crystal, space group, case, theory, minimum direct G0W0 band gap (HSE06 starting point) [eV], E_g^dir − E_g (HSE06+G0W0) [eV]
Rh3Ge5, P21/c, start: HSE06, G₀W₀@HSE06, 0.53, 0.13
lanthanum diarsenide, P21/c, start: HSE06, G₀W₀@HSE06, 1.40, 0.83